formula, symmetry, system, method, remark, result, measured
NaScN2I2, P4/mbm, "S_I, 12.5% S doping", PBEsol, -, mean distance from the doped site to its 4 nearest neighbours 2.581 Å; change in volume per atom -3.980 %, -
ZnAl2O4 spinel, Fd-3m, "neutral Al_Zn, 28-atom simulation cell, with respect to the elemental phases", PBEsol, -, defect formation energy -0.27 eV, -
TiPBr, P3m1, "sheet, 3 layers", LDA, doubtful, ionization energy 4.79 eV, -
Pd2InSb, Pmma, "(100) slab, 5.3 Å thick film", PET-OMat-S (machine-learned potential), -, surface energy 0.45 J/m2, -
ordered W0.5Mo0.5Se2, Pmmn, "2D sheet, number of layers: 5", rev-vdW-DF2, -, electron affinity 4.25 eV, -
NiIn2, I4/mcm, "(101) surface, 10.3 Å film", PBE, -, work function 4.20 eV, -
YBiSe2, P4/mmm, -, PBEsol, -, density 7.307 g/cm³; mean distance to the nearest neighbour 2.943 Å; mean distance from Bi to its 6 nearest neighbours 2.959 Å; mean distance from Y to its 6 nearest neighbours 2.959 Å, -
wurtzite BP, -, "(11-20) slab, 7.9 Å thick film", HSEsol, -, calculated band gap 1.82 eV, bulk BP (F-43m): band gap = 2.1 eV